1. AgHg2GaS4 (I-42m), -1% biaxial strain in the (001) plane: DFT-PBEsol (remark: without LO-TO splitting) ω<sub>max</sub>(Γ) 327 cm⁻¹
2. Cu2Ga3 (P-3m1), +0.75% uniaxial strain along [0001]: DFT-r2SCAN (remark: without LO-TO splitting) ω<sub>max</sub>(Γ) 224 cm⁻¹